Relaxed structures from a DFT study of the aqueous cleavage of the Ge-Si bond of GeH(SiH3)2-SiH3 (a cluster model of SiGe) by water (helped by NH3); 3 further explicit waters

They can include metastable forms and fragments. Learned potentials proposed many of the starting structures.

The reactants' complex (1 Ge, 21 H, 1 N, 4 O and 3 Si atoms, singlet), relaxed in B3LYP-D4 in a continuum of water:
30
pbc="F F F"
Si -2.647 0.986 -1.833
Ge -1.196 -0.481 -0.625
Si -2.192 -1.074 1.465
Si -0.744 -2.445 -1.911
O 2.939 -0.619 -0.724
N 0.484 3.235 -0.272
O 2.472 1.686 0.87
O 1.224 0.15 2.719
O 1.835 -2.12 1.309
H -3.921 0.291 -2.155
H -2.962 2.195 -1.027
H -2.015 1.422 -3.106
H 0.132 0.252 -0.362
H -3.533 -1.669 1.225
H -1.36 -2.073 2.185
H -2.357 0.122 2.331
H -2.018 -3.114 -2.283
H -0.009 -2.102 -3.157
H 0.079 -3.404 -1.127
H 2.319 -0.582 -1.468
H 2.511 -1.223 -0.068
H -0.407 3.069 0.203
H 0.652 4.243 -0.238
H 0.338 2.995 -1.255
H 1.762 2.247 0.434
H 2.66 0.958 0.236
H 1.695 0.232 3.562
H 1.687 0.776 2.098
H 1.554 -1.361 1.88
H 1.017 -2.591 1.092

The products' complex (1 Ge, 21 H, 1 N, 4 O and 3 Si atoms, singlet), relaxed in B3LYP-D4 in a continuum of water:
30
pbc="F F F"
Si -2.111 -0.666 -2.593
Ge -1.272 0.327 -0.576
Si -2.493 -0.158 1.425
Si 1.019 3.449 0.914
O 1.403 -0.222 2.227
N 2.129 0.36 -2.2
O 0.396 -2.817 2.681
O 0.394 -0.398 -0.286
O 0.182 -3.108 -0.119
H -3.393 -0.026 -2.986
H -2.338 -2.119 -2.386
H -1.121 -0.483 -3.686
H -1.058 1.849 -0.766
H -1.786 0.394 2.608
H -2.639 -1.627 1.578
H -3.842 0.457 1.328
H 0.156 4.406 0.178
H 0.182 2.606 1.8
H 1.997 4.206 1.736
H 0.9 0.469 2.683
H 1.051 -0.217 1.298
H 3.046 0.601 -1.817
H 1.055 -0.115 -1.01
H 1.791 1.189 -2.695
H 0.299 -3.042 1.73
H 0.749 -1.901 2.652
H 2.284 -0.363 -2.907
H 1.748 2.593 -0.051
H 0.307 -2.131 -0.242
H 0.966 -3.515 -0.517

An intermediate (1 Ge, 21 H, 1 N, 4 O and 3 Si atoms, singlet), relaxed in B3LYP-D4 in a continuum of water:
30
pbc="F F F"
Si -1.53 1.999 -1.299
Ge -1.009 0.608 0.586
Si -2.929 -0.282 1.714
Si -2.154 -3.146 -0.745
O 2.118 -1.361 1.545
N 2.952 1.312 1.488
O 2.628 2.105 -1.18
O 0.008 -0.806 -0.033
O 1.6 -0.224 -2.132
H -2.522 3.031 -0.898
H -0.316 2.677 -1.821
H -2.117 1.16 -2.376
H -0.054 1.312 1.573
H -3.523 0.805 2.541
H -2.542 -1.4 2.61
H -3.956 -0.745 0.748
H -1.753 -4.414 -1.495
H -3.299 -2.731 -1.664
H -3.002 -3.815 0.332
H 1.324 -1.242 0.957
H 2.704 -1.963 1.06
H 2.829 1.658 0.503
H 2.703 0.292 1.533
H 2.333 1.838 2.113
H 1.947 2.788 -1.281
H 2.234 1.291 -1.59
H 3.923 1.449 1.786
H -0.613 -1.585 -0.262
H 1.038 -0.133 -2.917
H 0.979 -0.475 -1.397
